Bi2Te3 (R-3m), sheet, 3 layers; DFT-PBE; ionization energy: 4.91 eV; vs expt.: Bi2Te3 (R-3m): ionisation energy 5.3 eV (photoemission threshold)
Bi2Sb4Se6Te3 (C2/m), sheet, 1 layer; r2SCAN+D3(BJ); ionization energy: 5.70 eV
CdHgSe2 (P3m1), (11-20) surface, 4.3 Å film; revPBE; ionization energy: 5.58 eV
orthorhombic dicopper sulfate (Fddd, #70), 2D slab, 1-layer; vdW-DF2; ionization energy: 5.96 eV
tetragonal yttrium oxide fluoride, (1 0 0) surface plane, 3.8 Å slab; DFT-r2SCAN; ionization energy: 5.88 eV
zinc blende SiGe, (1 1 0) surface plane, 3.9 Å film with H-terminated surfaces; DFT (LDA); ionization energy: 5.09 eV
AlBN<sub>2</sub>, Si-on-B substitution in a sheet, 1 of 8 replaced; DFT (LDA); ionization energy: 3.25 eV
trigonal SiH (P-3m1, #164), 2D slab, 1-layer; DFT (LDA); ionization energy: 5.24 eV
alpha-germanium(II) telluride, (11-20) surface plane, 6.3 Å slab; DFT-PBE; ionization energy: 4.93 eV
monoclinic gallium aluminum arsenide GaAl<sub>4</sub>As<sub>5</sub> (Cm, #8), (0 1 0) surface plane, 4.0 Å slab; HSE06@PBE; ionization energy: 6.01 eV
orthorhombic GeSi<sub>3</sub> (Fmm2, #42), (1 0 0) surface plane, 9.7 Å film with H-terminated surfaces; DFT-PBE; ionization energy: 4.66 eV
orthorhombic In<sub>3</sub>PAs<sub>2</sub> (Imm2, #44), (1 0 0) surface plane, 4.3 Å slab; DFT-HSE06; ionization energy: 5.57 eV
cubic lithium zinc nitride (F-43m, #216), (1 1 0) surface plane, 8.6 Å slab; DFT-PBEsol; ionization energy: 3.86 eV
tetragonal SnGeO<sub>4</sub> (P-42<sub>1</sub>m, #113), (1 0 0) surface plane, 7.0 Å slab; PBE0@PBE; ionization energy: 9.74 eV
ThGeO4 (I41/a), (001) surface, 14.3 Å film; r2SCAN+D3(BJ)-ATM; ionization energy: 7.04 eV
wurtzite CdTe (P63mc), (10-10) surface, 8.1 Å film; WC; ionization energy: 5.38 eV; vs expt.: CdTe (F-43m): ionisation energy 5.72 eV